crystal & space group & method & volume-normalized absorption cross section of a small nanosphere in water (400–700 nm) [μm²/μm³] & volume-normalized absorption cross section of a small nanosphere in water (700–1350 nm) [μm²/μm³] \\
\hline
orthorhombic BaPd$_{4}$Pt & Cmmm & r2SCAN & 17 & 5.0 \\
monoclinic CuAgAl & P2$_{1}$/m & r2SCAN & 18 & 3.4 \\
tetragonal Sr$_{2}$PdPt & P4/mmm & r2SCAN & 26 & 4.5 \\
orthorhombic ZnPd$_{2}$PtO$_{6}$ & Cmmm & r2SCAN & 16 & 3.5 \\
monoclinic PtAsTe$_{4}$ & C2/m & r2SCAN+rVV10 & 12 & 2.8 \\
SrCaPd5Ge2 & P4/mmm & r2SCAN & 24 & 6.6 \\
CaSc3Pd4 & P4/mmm & r2SCAN & 35 & 5.2 \\
Cu5SnGe & P4/mmm & r2SCAN & 23 & 3.5 \\
Ce2PuO4Te & P4/mmm & r2SCAN+U & 4.9 & 0.64 \\
tetragonal Ag$_{4}$Zn$_{4}$In & I4/mmm & r2SCAN & 12 & 1.8 \\
orthorhombic PdSiTe$_{4}$ & Cmc2$_{1}$ & r2SCAN+rVV10 & 16 & 3.9 \\
cubic Ba$_{2}$BiRhO$_{6}$ & Fm$\bar{3}$m & r2SCAN & 16 & 1.9 \\
orthorhombic Zr$_{3}$RuB$_{7}$ & Cmcm & r2SCAN & 13 & 5.9 \\
tetragonal Pd$_{7}$InSb$_{2}$P$_{2}$ & I4/mmm & r2SCAN & 16 & 3.1 \\
tetragonal Sc$_{5}$Sb$_{4}$As & I4/mmm & r2SCAN & 13 & 4.3 \\
tetragonal ScPt$_{2}$Si$_{2}$ & P4/nmm & r2SCAN & 14 & 6.6 \\
Sc2TaRu3 & Cmmm & r2SCAN & 9.8 & 5.6 \\
orthorhombic Sr$_{4}$Cu$_{3}$Au & Pmm2 & r2SCAN & 36 & 8.0 \\
hexagonal PrNiZn & P$\bar{6}$2m & r2SCAN & 16 & 5.1 \\
monoclinic Sr$_{2}$Cu$_{2}$In$_{3}$ & C2/m & r2SCAN & 20 & 4.7 \\
LaNb2Ge2 & I4/mmm & r2SCAN & 12 & 4.0 \\
epsilon-Cu$_{3}$Sn & Pmmn & r2SCAN & 14 & 6.4 \\
Nb3RhIr2 & P4/mmm & r2SCAN & 8.6 & 5.9 \\
cubic CaLaInGa & F$\bar{4}$3m & r2SCAN & 17 & 6.0 \\